* Sc5YN6 in C2/m: GGA-PBEsol average Y-site bond length (6 nearest neighbors) 2.329 Å